Hf2GeSiO8 [I-4, no. 82] by r²SCAN (remark: doubtful: the result may have an error that comes from the set-up or the analysis) => average first-shell bond length around the Hf site 2.151 Å